Simulation summary

## Ti<sub>6</sub>O<sub>7</sub> [P-1, No. 2]
r²SCAN+U results
plasma frequency: 1.62 eV
rms band velocity at the Fermi level: 2.29 ×10⁵ m/s
product of resistivity and mean free path: 45.5 ×10⁻¹⁶ Ω m²
ω<sub>p</sub>,min: 0.67 eV
maximum plasma frequency: 2.54 eV
resistivity–mean free path product along the best axis: 19.6 ×10⁻¹⁶ Ω m²